DFT results

[HSE06+D3(BJ)] TiPtSTe3 (P3m1), neutral Pt-on-Ti antisite, 24-atom cell (remark: doubtful): net spin magnetic moment per cell = 0.350 μ_B
[HSE06] La12Y3In (P4/mmm), neutral missing La atom (v(La)) (site 1 of 5), 32-atom supercell (remark: doubtful: the cells may differ in a second way, such as a distortion that only some of them made, so their differences needn't come from the stated change): electronic DOS in a window of about ±0.4 eV centered on the Fermi energy = 1.042 states/eV per atom
[HSE06] Ba2HfS2Se2 (100) surface (I4/mmm), film thickness 7.4 Å: calculated direct gap Eg,dir = 1.829 eV
[PBEsol] Cu2SiS3 (110) surface (Cmc21), film thickness 16.3 Å: CBM depth below vacuum = 4.3 eV